PET-MAD, harmonic, on a structure that the potential relaxed and DFT didn't predicts that orthorhombic CaAg2Tl [Pmma, #51] has a lowest zone-center optical phonon frequency (MLIP, imaginary shown as negative) of 37 1/cm, a highest Γ-point phonon frequency without LO-TO splitting (machine-learning potential) of 181 1/cm, a MLIP-predicted frequency of the softest cell-doubling mode (negative for an unstable mode) of 26 1/cm, an imaginary soft-mode frequency from an ML potential (most negative value, 0 if none) of 0 1/cm, a highest phonon frequency from a machine-learned interatomic potential of 197 1/cm and a ⟨ωph⟩ (ML potential) of 97 1/cm. r²SCAN+rVV10 gives KHgSbSe3 [P213] a mean atomic volume of 35.3 Å^3/atom. r²SCAN+rVV10 predicts that rhombohedral CuNbO3 [R3c, #161] has a ΔHf of -2.14 eV per atom. r2SCAN meta-GGA gives triclinic Lu2Zr3O9 [P1, #1] a mean atomic volume of 12.2 Å^3/atom. r2SCAN meta-GGA predicts that monoclinic TiSi17N24 [Pm, #6] has a frequency of the most intense IR-active phonon from 770 to 1250 cm⁻¹ of 887 1/cm, a strongest IR line intensity at 770–1250 cm⁻¹ normalized to the sum over the entire spectrum of 16 %, an IIR of the most intense line in the range 770–1250 cm⁻¹ of 9300 km/mol per formula unit and a summed intensity of all IR-active modes within 770–1250 cm⁻¹ per unit volume of 112.44 km/mol per Å³. r2SCAN meta-GGA predicts that rhombohedral Sn2PS [R-3m, #166] has a mean atomic volume of 22.7 Å^3/atom. HSE06 hybrid DFT predicts that tetragonal K2AgAuH6 [I4/mmm, #139] has a calculated minimum direct band gap of 2.65 eV, a theoretical density of 4.27 g/cm³ and a decomposition energy ΔEd (compound minus competing phases) of 30 meV per atom. r²SCAN+rVV10 predicts that SnAs [Pm-3m] has a magnetic moment of 0.00 μ_B/atom. r2SCAN meta-GGA predicts that trigonal BaTlSn [P3m1, #156] has a r2SCAN electron-phonon resistivity at 300 K in the lowest-resistivity direction of 84.46 uOhm cm, a ratio of the largest to the smallest principal resistivity calculated with r2SCAN of 1.12, an electron-phonon resistivity at 77 K in the Ziman approximation of 20.92 uOhm cm, a r2SCAN relative temperature coefficient of the electron-phonon resistivity, d(ln ρ)/dT, at 300 K of 0.34 % per K, a Drude mean free time of electrons at 300 K from the r2SCAN functional of 5.2 fs and a ħω_p (r²SCAN) of 3.29 eV. r2SCAN meta-GGA gives Au3TlGe [P4mm] a theoretical density of 12.81 g/cm³, a cohesive energy (E_coh) of 3.25 eV per atom and a N(EF) of 0.24 per eV per atom. PBEsol with the coupling to phonons gives BaPdHg [P63/mmc] a Sommerfeld coefficient of 3.61 mJ/(mol K²). r²SCAN+rVV10 predicts that trigonal BaPb2As2 [P-3m1, #164] has a magnetic moment of 0.00 μ_B/atom.